{"formula": "(1 0 0)-oriented S₂SnSr surface", "sg": "P2₁/m", "case": "8.4 Å thick", "xc": "r2SCAN", "electron affinity (EA) [eV]": 3.0}
{"formula": "C₇Hf₄Zr₃", "sg": "Cm", "case": "Si_C (site 4 of 7), 1-in-21 replacement", "xc": "HISS", "electronic density of states near the Fermi level (within about 0.4 eV) [states/eV per atom]": 0.109}
{"formula": "2H-CuO₂Sc", "case": "vanadium on the Cu site, dopant: V, 25%", "xc": "r²SCAN-L", "remark": "doubtful: the moment doesn't fit the electron count, so bands are partly filled on this k-mesh", "cell spin magnetic moment [Bohr magnetons]": 2.12, "maximum local spin moment [Bohr magnetons]": 1.766}
{"formula": "Mg3V2O8", "sg": "R-3m", "xc": "HSE06+BSE", "binding energy of the first direct exciton [eV]": 1.608, "first bright exciton energy EX [eV]": 3.508, "strong-absorption onset (α = 10 μm⁻¹) [eV]": 3.406, "reflectance at 589 nm [%]": 12.39, "index of refraction at 589 nm": 2.086}
{"formula": "MnAl3", "sg": "I4/mmm", "case": "Ga substituting for Al (site 1 of 2), 1 in 27", "xc": "PBEsol", "unit-cell parameter a [angstrom]": 3.746, "cell parameter along the c axis [angstrom]": 7.839, "avg. dopant–NN distance (12 neighbors) [angstrom]": 2.692, "relative change in mean atomic volume [%]": -0.055}
{"formula": "C₂HfTa", "sg": "R3̄m", "case": "Nb_Ta, 1-in-7 replacement", "xc": "r2SCAN", "substitutional energy [eV]": 0.1}
{"formula": "Ni3In4", "sg": "C2/m", "case": "(110) surface, 3.9 Å film", "xc": "r2SCAN", "average nearest-neighbor distance [angstrom]": 2.435, "z_max − z_min of the slab's atomic positions [angstrom]": 4.130, "shortest interatomic distance [angstrom]": 2.364}
{"formula": "(112̄0)-oriented ordered Ca₂NCl₀.₅I₀.₅ surface", "sg": "R3̄m", "case": "7.4 Å thick", "xc": "SOGGA", "remark": "doubtful: it includes the strain energy of another functional's geometry", "surface energy [J m⁻²]": 0.8}
{"formula": "Al₅N₆Sc", "sg": "P4̄m2", "case": "neutral V_N (site 2 of 3), calculated in a cell of 48 atoms", "xc": "HSE06", "remark": "doubtful", "cell spin magnetic moment [Bohr magnetons]": 0.500, "maximum local spin moment [Bohr magnetons]": 0.036}
{"formula": "(101̄0)-oriented Ag₂BaGa₄Pd surface", "sg": "R3̄m", "case": "3.8 Å thick", "xc": "HSE06", "electron work function [eV]": 3.8}
{"formula": "HfS₂ (hafnium disulphide)", "case": "Ti_Hf in a sheet, dopant: Ti, 25%", "xc": "PBEsol", "ionization energy [eV]": 6.1}
{"formula": "Ga₃Pd₂Sr", "sg": "P6/mmm", "case": "Zr_Sr, dopant: Zr, 16.7%", "xc": "PBEsol", "electronic density of states near the Fermi level (within about 0.4 eV) [states/eV per atom]": 0.466}
{"formula": "InNTi₂", "sg": "R3̄m", "xc": "PBEsol", "mean atomic volume [Å^3/atom]": 14}
{"formula": "GaNTi₂", "sg": "P6₃/mmc", "case": "Mn_Ti, 1-in-16 replacement", "xc": "PBEsol", "electronic density of states near the Fermi level (within about 0.4 eV) [states/eV per atom]": 0.467, "spin polarization ratio near the Fermi energy [%]": 4.04, "cell spin magnetic moment [Bohr magnetons]": 2.422, "maximum local spin moment [Bohr magnetons]": 2.219}
{"formula": "TiSnS4", "sg": "P3m1", "case": "neutral Sn vacancy (site 2 of 2), 36-atom cell", "xc": "r²SCAN+D3(BJ)", "mean radial displacement of the defect's first coordination shell (positive outward) [angstrom]": -0.043, "greatest distance moved by any host atom [angstrom]": 0.067}
{"formula": "Ag₃Sc₄Zr", "sg": "P4/mmm", "xc": "r2SCAN", "electronic density of states near the Fermi level (within about 0.4 eV) [states/eV per atom]": 1.000}
{"formula": "MoTi₅", "sg": "P1̄", "xc": "PBEsol", "electronic density of states near the Fermi level (within about 0.2 eV) [states/eV per atom]": 1.247}
{"formula": "WPd4", "sg": "R-3m", "case": "(10-11) surface, 9.5 Å film", "xc": "HSE12s", "electronic density of states near the Fermi level (within about 0.2 eV) [states/eV per atom]": 0.875}
{"formula": "ordered AlAs₀.₆Sb₀.₄", "sg": "Cm", "xc": "HSE06", "theoretical largest energy gap near the Fermi level [eV]": 1.331, "theoretical HOMO-LUMO energy gap ΔEHL [eV]": 1.331}
{"formula": "(1 0 0)-oriented BaCu₂Sb₂ surface", "sg": "P4/nmm", "case": "4.6 Å thick", "xc": "PET-MAD-S 1.6 (machine-learned potential)", "surface energy [J m⁻²]": 0.6}
{"formula": "HfW2C2", "sg": "R-3m", "case": "neutral W-on-Hf antisite, 35-atom cell, from the pure elements", "xc": "r²SCAN-L", "remark": "doubtful: it includes the strain energy of another functional's geometry", "formation energy [eV]": 2.7}
{"formula": "zeta′-Au₅Sn", "case": "vanadium on the Au site (next to 9 Au and 3 Sn), 1-in-20 replacement", "xc": "r2SCAN", "electronic density of states near the Fermi level (within about 0.4 eV) [states/eV per atom]": 0.364, "spin polarization ratio near the Fermi energy [%]": 20.04, "cell spin magnetic moment [Bohr magnetons]": 3.207, "maximum local spin moment [Bohr magnetons]": 2.800}
{"formula": "CaN₆Zr₅", "case": "(010)-oriented slab, ≈15-Å-thick layer, film plane {110} in the underlying cubic frame", "xc": "PBEsol", "electron work function [eV]": 2.9}
{"formula": "CaMnF6", "sg": "C2/m", "case": "(010) surface, 11.4 Å film", "xc": "HSE06", "surface energy [J m⁻²]": 0.6}